Crystal	System	Method	Remark	Result
Cu(dmap)2 + H → Cu(CH3N(CH3)CH2CH(CH2)O)(dmap) + H2 (abstraction, gas phase)	dmap: 1-dimethylamino-2-propoxide	ωB97X-D3(BJ)	a species has a lower, rearranged form	reaction entropy at 298 K and 1 bar 12.6 J/(mol K); zero-point contribution to the reaction enthalpy -5.3 kJ/mol
the gas-phase abstraction TaH3Cp2 + F → TaH2Cp2 + HF	-	ωB97X-D3(BJ)	-	reaction entropy at 298 K and 1 bar 22.8 J/(mol K); zero-point contribution to the reaction enthalpy -1.5 kJ/mol
the gas-phase ligand exchange MoHCp(CO)3 + AlCl3 → MoHCl(CO)3 + AlCpCl2	-	ωB97X-D3(BJ)	-	reaction entropy at 298 K and 1 bar 40.7 J/(mol K); zero-point contribution to the reaction enthalpy -2.5 kJ/mol
reaction of Hf(CH3O)4 with HCOOH to form Hf(CH3O)3(HCOO) and CH3OH in the gas phase	-	ωB97X-D3(BJ)	-	reaction entropy at 298 K and 1 bar -1.0 J/(mol K); zero-point contribution to the reaction enthalpy 0.8 kJ/mol
reaction of Ta(CH3O)Br4 with CH3OH to form Ta(CH3O)2Br3 and HBr in the gas phase	-	ωB97X-D3(BJ)	-	reaction entropy at 298 K and 1 bar -25.9 J/(mol K); zero-point contribution to the reaction enthalpy -9.7 kJ/mol
gas-phase ligand exchange MoO2(acac)2 + SiH2I2 → MoO2(acac)I + SiH2IOC(CH3)(CHC(CH3)(O))	acac: acetylacetonate	ωB97X-D3(BJ)	-	reaction entropy at 298 K and 1 bar 23.8 J/(mol K); zero-point contribution to the reaction enthalpy 2.5 kJ/mol
gas-phase reaction Mo((CH3)3CN)2(N(CH3)2)2 + SiH3OH → Mo((CH3)3CN)2(N(CH3)2)(OSiH3) + HN(CH3)2	second reactant: a molecular model of a lone silanol, in its smallest model; surface modeled: silica	ωB97X-D3(BJ)	-	reaction entropy at 298 K and 1 bar -8.7 J/(mol K); zero-point contribution to the reaction enthalpy 7.5 kJ/mol
the gas-phase protolysis Sn(OH)3Cl + H2O → Sn(OH)4 + HCl	-	ωB97X-D3(BJ)	-	reaction entropy at 298 K and 1 bar -17.6 J/(mol K); zero-point contribution to the reaction enthalpy -6.1 kJ/mol
gas-phase silylation Rh(EtCp)(cod) + SiH4 → Rh(SiH3)(cod) + EtCpH	EtCpH: 1-ethylcyclopentadiene, cod: 1,5-cyclooctadiene	ωB97X-D3(BJ)	-	reaction entropy at 298 K and 1 bar 67.7 J/(mol K); zero-point contribution to the reaction enthalpy 2.7 kJ/mol
protonolysis channel of the gas-phase Ti(CH3)Cl3 + CH3CH(CH3)OH reaction leading to Ti(CH3CH(CH3)O)(CH3)Cl2 + HCl	-	ωB97X-D3(BJ)	-	reaction entropy at 298 K and 1 bar -15.7 J/(mol K); zero-point contribution to the reaction enthalpy -11.0 kJ/mol
gas-phase ligand-exchange reaction HfH2Cl2 + AlH3 → HfH3Cl + AlH2Cl	-	ωB97X-D3(BJ)	-	reaction entropy at 298 K and 1 bar 9.2 J/(mol K); zero-point contribution to the reaction enthalpy 0.8 kJ/mol
the gas-phase abstraction Sb(N(CH3)2)3 + CH3 → Sb(CH3NCH2)(N(CH3)2)2 + CH4	-	ωB97X-D3(BJ)	-	reaction entropy at 298 K and 1 bar 5.7 J/(mol K); zero-point contribution to the reaction enthalpy 3.1 kJ/mol
gas-phase protolysis Pt(MeCp)(CH3)3 + HI → Pt(MeCp)(CH3)2I + CH4	-	ωB97X-D3(BJ)	-	reaction entropy at 298 K and 1 bar -16.0 J/(mol K)
the gas-phase protolysis Sn(CH3)F3 + HF → SnF4 + CH4	-	ωB97X-D3(BJ)	-	reaction entropy at 298 K and 1 bar -21.2 J/(mol K); zero-point contribution to the reaction enthalpy 3.3 kJ/mol
bimolecular gas-phase abstraction step GeH3 + HfI4 → GeH3I + HfI3	-	ωB97X-D3(BJ)	-	reaction entropy at 298 K and 1 bar 23.4 J/(mol K); zero-point contribution to the reaction enthalpy 7.7 kJ/mol
protonolysis channel of the gas-phase AlH(CH3)2 + CH3CH(CH3)OH reaction leading to Al(CH3CH(CH3)O)(CH3)2 + H2	-	ωB97X-D3(BJ)	-	reaction entropy at 298 K and 1 bar -44.1 J/(mol K); zero-point contribution to the reaction enthalpy -14.4 kJ/mol
gas-phase ligand-exchange reaction PtH(CH3)(CO)2 + SiH4 → PtH2(CO)2 + SiH3CH3	-	ωB97X-D3(BJ)	-	reaction entropy at 298 K and 1 bar 7.9 J/(mol K); zero-point contribution to the reaction enthalpy 1.7 kJ/mol
gas-phase oxidative addition Ir(EtCp) + Cl2 → Ir(EtCp)Cl2	-	ωB97X-D3(BJ)	-	reaction entropy at 298 K and 1 bar -173.3 J/(mol K); zero-point contribution to the reaction enthalpy 10.9 kJ/mol
gas-phase oxidative addition Ru(PhEt) + HBr → RuH(PhEt)Br	PhEt: ethylbenzene	ωB97X-D3(BJ) (ωB97X-V for some structures)	-	reaction entropy at 298 K and 1 bar -159.3 J/(mol K); zero-point contribution to the reaction enthalpy 14.1 kJ/mol
gas-phase protolysis Ni(CH2CHCH2)Cp + H2O2 → Ni(OOH)Cp + CH3CHCH2	-	ωB97X-D3(BJ)	-	reaction entropy at 298 K and 1 bar 43.2 J/(mol K); zero-point contribution to the reaction enthalpy -3.1 kJ/mol
reaction of SiCl(CH3)3 with PH3 to form CH3Si(CH3)2PH2 and HCl in the gas phase	-	ωB97X-D3(BJ)	-	reaction entropy at 298 K and 1 bar 5.1 J/(mol K); zero-point contribution to the reaction enthalpy -2.6 kJ/mol
protonolysis channel of the gas-phase MoF6 + HN(CH3)2 reaction leading to Mo(N(CH3)2)F5 + HF	-	ωB97X-D3(BJ)	-	reaction entropy at 298 K and 1 bar 2.8 J/(mol K)
the gas-phase protolysis Sn(N(CH3)2)4 + N2H4 → Sn(N(CH3)2)3(NH2NH) + HN(CH3)2	-	ωB97X-D3(BJ)	-	reaction entropy at 298 K and 1 bar 32.2 J/(mol K); zero-point contribution to the reaction enthalpy -0.5 kJ/mol
gas-phase abstraction Ru(cod)(CO)3 + H → Ru(cyclo[CH2CH2CHCHCH2CHCHCH])(CO)3 + H2	cod: 1,5-cyclooctadiene	ωB97X-D3(BJ)	-	reaction entropy at 298 K and 1 bar 25.0 J/(mol K); zero-point contribution to the reaction enthalpy -10.0 kJ/mol